Calculated properties

With r2SCAN+D3(BJ)-ATM, we obtain for an atomically thin sheet of Mo2SSeTe2 (remark: doubtful) a CBM depth below vacuum of 4.0 eV.
With DFT (PBEsol), we obtain for VWSi<sub>4</sub>(110) in No. 123 (9.0 Å thick film) an average DOS within approximately ±0.2 eV of the Fermi level of 0.753 states/eV per atom.
Calculations on GdNi<sub>4</sub>As<sub>2</sub> in No. 136 with HSE12s yield a computed band gap of 0.0 eV.
Calculations on TaNbAl<sub>2</sub> in No. 123 with DFT (PBEsol) yield an average DOS within approximately ±0.4 eV of the Fermi level of 0.486 states/eV per atom.
Calculations on NbSnTe<sub>2</sub>SSe in No. 6 with DFT-LDA yield an average DOS within approximately ±0.4 eV of the Fermi level of 0.374 states/eV per atom.
With PET-OMat-S (machine-learned potential), we obtain for Si substituting for N (site 2 of 4) in Y6ScGaN8 in R-3m (1 in 24) a substitution energy of 5.8 eV.
With r2SCAN meta-GGA, we obtain for Ni substituting for Pd in PdCuAl2 in Fm-3m (1 in 8) a cell length a of 5.990 Å, a mean distance between the dopant and its 8 nearest neighbours of 2.530 Å and a volume change per atom of -1.212 %.
Calculations on V<sub>Rb</sub><sup>×</sup> in RbMnCl<sub>2</sub>Br in No. 140 (40 atoms/cell) with DD-r2SCANH yield a computed maximum gap around the Fermi energy of 4.702 eV, a net spin magnetic moment per cell of 1 μB and a maximum atom-resolved spin moment of 4.584 μB.